Computed values

ωB97X-D3(BJ) predicts that the gas-phase reaction Ru(cyclo[CHCHCHCHN])(EtCp) + Si(OH)3(Si(OH)3) → Ru(cyclo[CHCHCHCHN])(Si(OH)3) + Si(OH)3(cyclo[C(CH2CH3)CHCHCHCH]) (second reactant: a molecular model of an oxygen vacancy, which is an Si-Si bond; surface modeled: silica) has a first reactant's reacting Ru–C bond length of 2.16 Å, a Mayer bond index for the Ru-C bond that reacts in the first reactant of 2.51, a Hirshfeld partial charge on the Ru atom of the first reactant of 0.31 e, a Si–Si distance of the second reactant's reacting bond of 2.32 Å, a Mayer bond order (MBO) of the second reactant's reacting Si–Si bond of 0.88 and a Hirshfeld atomic charge of Si at the reaction center in reactant 2 of 0.42 e.

ωB97X-D3(BJ) predicts that the transition state of the gas-phase ligand exchange Ru(CH2CHCH2)2(cod) + Al(CH3)3 → Ru(CH2CHCH2)(CH3)(cod) + Al(CH2CHCH2)(CH3)2 (singlet path, step 1 of 2; cod: 1,5-cyclooctadiene) has a Ru–C separation for the bond that undergoes scission in the reaction of 2.25 Å, a bond order (Mayer) of the Ru–C bond broken on going from reactants to products of 0.72, an Al–C separation for the bond that undergoes scission in the reaction of 2.05 Å, a bond order (Mayer) of the Al–C bond broken on going from reactants to products of 0.74, a ruthenium–carbon distance for the bond that the reaction forms of 2.41 Å and a MBO(Ru–C) for the bond formed during the reaction of 0.42.

ωB97X-D3(BJ) predicts that the gas-phase reaction Ru(C2H5)Cp(CO)2 + Si(NH2)(OSiH3)3 → Ru(NHSi(OSiH3)3)Cp(CO)2 + C2H6 (second reactant: a molecular model of an amino group on oxide; surface modeled: silicon oxynitride) has a first reactant's reacting Ru–C bond length of 2.13 Å, a Mayer bond index for the Ru-C bond that reacts in the first reactant of 0.91, a Hirshfeld partial charge on the Ru atom of the first reactant of 0.33 e, a d(H–N) of the reacting bond in the second reactant of 1.01 Å and a MBO(H–N) for the reacting bond in the second reactant of 0.93.